First-principles data

TiRu3O8 in Immm, (011) surface, ending in 2 O over TiRu
functional: r2SCAN meta-GGA
E_vac − EF: 6.15 eV

NaCl (sodium chloride), (210) slab, a half-occupied layer of NaCl termination above NaCl
functional: r2SCAN meta-GGA
outward relaxation of surface Cl atoms relative to the slab center: 0.04 Å
outward relaxation of surface Na atoms relative to the slab center: -0.11 Å

Y₂CS(10-11) slab in R-3m, a half-occupied layer of S termination above Y
functional: r2SCAN meta-GGA
isotropic part of the surface stress tensor (positive for tension): 1.1 N/m

chalcopyrite copper aluminum diselenide, V(Cu) migration, ion charge: 1, path: the easiest
functional: HSE06 on a learned potential's paths
diffusion barrier: 0.79 eV